Computed values

We ran RPBE on Sc on Co's site in hcp Co (P63/mmc) and found that its local magnetic moment on the solute atom is -0.3 Bohr magnetons and its defect-induced magnetic moment change ΔM is -3.9 Bohr magnetons.